First-principles data

Within MACE-MPA-0 (machine-learned potential), Sb2Te2O7 in C2/m is found to have a lowest optical phonon frequency at Γ (imaginary shown as negative) of -71.55 1/cm. Sr2IrCuN2 in Pmmm was studied in optB88-vdW, where its lowest optical phonon frequency at Γ (imaginary shown as negative) equals 71.03 1/cm. Within BEEF-vdW, As₄GaIn₄P in Imm2 (-2.4% uniaxial strain along [010]) is found to have a lowest optical phonon frequency at Γ (imaginary shown as negative) of 42.62 1/cm. S₂Se₂Sn₇Te₃ in C2/m was studied in DFT (r2SCAN), where its lowest optical phonon frequency at Γ (imaginary shown as negative) equals -70.90 1/cm.